First-principles data

| formula | symmetry | case | theory | remark | result |
|---|---|---|---|---|---|
| tetragonal La2Ag3AlSn4 | P-4m2 | - | DFT (LDA) | - | density of states N(E) averaged over approximately EF ± 0.2 eV 0.255 states/eV per atom |
| HfZrS2Te2 | - | 2D sheet, +1% in-plane uniaxial strain perpendicular to the shortest lattice vector | DFT (LDA) | - | WF 5.28 eV |
| tetragonal YMn2SnSi | I4mm | -1% uniaxial deformation along [110] | DFT-PBEsol | - | magnetic moment per atom 0.00 Bohr magnetons per atom |
| trigonal AgSnSb | P3m1 | - | HSE12s | - | density of states N(E) averaged over approximately EF ± 0.2 eV 0.360 states/eV per atom; mean Fermi velocity ⟨vF⟩ 9.058 10⁵ m/s |
| tetragonal Hf7Ru | I4/mmm | - | DFT (LDA) | - | computed band gap 0.00 eV |
| tetragonal Ru3Pt | I4/mmm | - | DFT-r2SCAN | - | density of states N(E) averaged over approximately EF ± 0.2 eV 0.953 states/eV per atom |
| BaPbTi2O6 | Amm2 | at 5 GPa | DFT-PBEsol | - | maximum distance from Ti to its first-shell neighbors 2.061 angstrom; relative volume change -3.536 % |
| hexagonal CrWB4 | P6/mmm | - | DFT-PBEsol | - | E_f -0.26 eV per atom |
| scheelite-type ScVO4 | I41/a | -0.5% biaxial strain in the (001) plane | DFT-PBEsol | - | E(ε) − E(0) 0.617 meV per atom; average in-plane stress (tensile positive) -1.751 GPa |
| tetragonal Hf3Pt4 | I4/mmm | lattice fixed to that of Ta3Pt4 | DFT-r2SCAN | - | average nearest-neighbour interatomic distance 2.688 angstrom; d_avg (Hf site to first-shell neighbours) 2.954 angstrom |
| MoPd7 | I4/mmm | -2.25% biaxial strain in the (100) plane | DFT-HSE06 | - | volume 14.6 A^3/atom |
| orthorhombic V5AgC2 | Immm | - | DFT-PBEsol | without LO-TO splitting | highest optical phonon frequency at Γ 684 cm-1 |